Simulation summary

Crystal, System, Theory, Remark, Quadrupole coupling C_Q of ¹¹⁵In [MHz], Field-gradient asymmetry η
am-InGaZnO4, "In atom (neighbours O at 2.04, 2.07, 2.08, 2.19 and 2.27 Å; nearest metal Ga at 2.92 Å; 2.31 Å from the defect) at an O vacancy (charge +2; the missing O was bonded to 2 In and 1 Ga; nearest metals In at 2.3 Å, Ga at 2.9 Å, In at 3.0 Å, Ga at 3.7 Å and Ga at 3.8 Å)", DFT (r2SCAN), "such values missed their lab check, which had only other elements; a learned potential made the glass", -302, 0.50